formula	space group	case	method	remark	heat of formation [eV/atom]
TaZrInAl	P4mm	-	rMS-RPBEl	doubtful: it includes the strain energy of another functional's geometry	-0.2
Mo2IrPt5	Amm2	-	PET-OMat-S (machine-learned potential)	-	-0.2
CrCoCuIn	P4/nmm	1 + 1 superlattice	WC	-	0.2
NbPt3	I4/mmm	-	r2SCAN+SOC	doubtful: it includes the strain energy of another functional's geometry	-0.7
ZrIn3	I4/mmm	-	PBEsol	-	-0.3
Th2CuAgAsPO2	Pmm2	superlattice with a 1 + 1 repeat	r2SCAN	-	-2.1
Zn2VS4	I-4	-	SevenNet-l3i5 (machine-learned potential)	-	-0.7
Ti2Pd3Pt3	R-3m	1 + 1 superlattice	r2SCAN	-	-0.8